Calculated properties

revTPSS run on hcp elemental magnesium, at 6 GPa (remark: doubtful) finished: D(E) averaged from about 0.2 eV below to about 0.2 eV above EF = 0.333 states/eV per atom
GGA-PBEsol run on CuPTe2 in R-3m finished: D(E) averaged from about 0.2 eV below to about 0.2 eV above EF = 0.363 states/eV per atom
GGA-PBEsol run on ordered InP0.5Sb0.5 in P-4m2 finished: D(E) averaged from about 0.2 eV below to about 0.2 eV above EF = 0.399 states/eV per atom
r²SCAN run on PbLa2 in P6_3/mmc finished: D(E) averaged from about 0.2 eV below to about 0.2 eV above EF = 1.627 states/eV per atom
r²SCAN run on VTiC2 in R-3m finished: D(E) averaged from about 0.2 eV below to about 0.2 eV above EF = 0.407 states/eV per atom, mean magnitude of the group velocity on the Fermi surface = 4.221 10⁵ m/s
PBE+D3 run on BaC2 (barium dicarbide) in P6/mmm finished: D(E) averaged from about 0.2 eV below to about 0.2 eV above EF = 0.244 states/eV per atom, mean magnitude of the group velocity on the Fermi surface = 8.461 10⁵ m/s
GGA-PBE run on Sn2NiCu4Ag in Amm2, -0.5% biaxial strain in the (100) plane finished: D(E) averaged from about 0.2 eV below to about 0.2 eV above EF = 0.379 states/eV per atom
r2SCAN+D4 run on SrAu4CTe in R3m finished: D(E) averaged from about 0.2 eV below to about 0.2 eV above EF = 0.620 states/eV per atom
GGA-PBE run on BaSi (barium monosilicide) in Cmcm, at 1 GPa finished: D(E) averaged from about 0.2 eV below to about 0.2 eV above EF = 0.316 states/eV per atom
rev-vdW-DF2 run on ReTiS2Se2 in P3m1, on the lattice of SnReS2Se2 finished: D(E) averaged from about 0.2 eV below to about 0.2 eV above EF = 0.715 states/eV per atom, spin polarization P close to the Fermi level = 18.93 %, maximum site-projected spin moment = 0.123 Bohr magnetons
DFT-LDA run on NbZrHfS6 in P3m1, +2.4% biaxial strain in the (0001) plane finished: D(E) averaged from about 0.2 eV below to about 0.2 eV above EF = 0.326 states/eV per atom
GGA-PBE run on Ir2NiCuAl4 in Cmmm, -1.2% uniaxial strain along [010] finished: D(E) averaged from about 0.2 eV below to about 0.2 eV above EF = 0.308 states/eV per atom, strain energy = 0.665 meV per atom, uniaxial stress σ (positive in tension) = -1.401 GPa
GGA-PBEsol run on Mn2SSe in R-3m, +3.6% biaxial strain in the (11-20) plane, other dimensions held (remark: not the ground state) finished: D(E) averaged from about 0.2 eV below to about 0.2 eV above EF = 0.570 states/eV per atom, mean magnitude of the group velocity on the Fermi surface = 4.758 10⁵ m/s, spin polarization P close to the Fermi level = -12.00 %, maximum site-projected spin moment = 3.925 Bohr magnetons, strain energy = 17.85 meV per atom, half-trace of the in-plane stress tensor (compression negative) = 4.689 GPa
WC run on MoNb2CN2 in P-6m2 finished: D(E) averaged from about 0.2 eV below to about 0.2 eV above EF = 0.311 states/eV per atom
GGA-PBEsol run on PdFe4 in Fmmm finished: D(E) averaged from about 0.2 eV below to about 0.2 eV above EF = 0.954 states/eV per atom, spin polarization P close to the Fermi level = 0.56 %, maximum site-projected spin moment = 2.600 Bohr magnetons
r²SCAN run on Pt2Na in Fd-3m, on the lattice of NaAg2 (remark: doubtful) finished: D(E) averaged from about 0.2 eV below to about 0.2 eV above EF = 0.469 states/eV per atom
GGA-PBEsol run on Sc2Sb2SeSTe4 in Imm2, on the lattice of Ga2Sb2SeSTe4 (remark: doubtful) finished: D(E) averaged from about 0.2 eV below to about 0.2 eV above EF = 0.440 states/eV per atom
GGA-PBE run on AlCoRuNb in P4mm, -2.4% biaxial strain in the (001) plane, other dimensions held finished: D(E) averaged from about 0.2 eV below to about 0.2 eV above EF = 0.767 states/eV per atom, mean magnitude of the group velocity on the Fermi surface = 2.856 10⁵ m/s
LDA+SOC run on GeSe (germanium(II) selenide) in F-43m finished: D(E) averaged from about 0.2 eV below to about 0.2 eV above EF = 0.213 states/eV per atom, mean magnitude of the group velocity on the Fermi surface = 3.917 10⁵ m/s
GGA-PBEsol run on SrAl4 in I4/mmm, +0.8% biaxial strain in the (100) plane finished: D(E) averaged from about 0.2 eV below to about 0.2 eV above EF = 0.269 states/eV per atom, strain energy = 0.800 meV per atom, half-trace of the in-plane stress tensor (compression negative) = 0.796 GPa
r²SCAN run on TiNbO4 in I-4m2, -0.8% uniaxial strain along [110] finished: D(E) averaged from about 0.2 eV below to about 0.2 eV above EF = 0.427 states/eV per atom, spin polarization P close to the Fermi level = 78.77 %, maximum site-projected spin moment = 0.505 Bohr magnetons, strain energy = 0.327 meV per atom, uniaxial stress σ (positive in tension) = -0.969 GPa
PW91 run on SnCuO2, isolated sheet, +0.75% biaxial strain in its plane (remark: doubtful) finished: D(E) averaged from about 0.2 eV below to about 0.2 eV above EF = 0.240 states/eV per atom
LAK run on Ag3Mg in Cmmm finished: D(E) averaged from about 0.2 eV below to about 0.2 eV above EF = 0.263 states/eV per atom, mean magnitude of the group velocity on the Fermi surface = 11.75 10⁵ m/s
MS2 run on WRuCN in P3m1 finished: D(E) averaged from about 0.2 eV below to about 0.2 eV above EF = 0.455 states/eV per atom